{"compound": "TiZrN", "space_group": "Cmmm, no. 65", "method": "GGA-PBE", "DOS within ~0.2 eV of E_F [states/eV per atom]": 0.542}